{"compound": "GdPdAl", "system": "slab model of the (10-10) surface, around 12 Å in thickness", "method": "DFT-PBEsol", "mean density of states in a window of roughly ±0.2 eV centred on EF [states/eV per atom]": 0.917, "spin polarization ratio near the Fermi energy [%]": -12.70, "maximum site-projected spin moment [Bohr magnetons]": 6.997}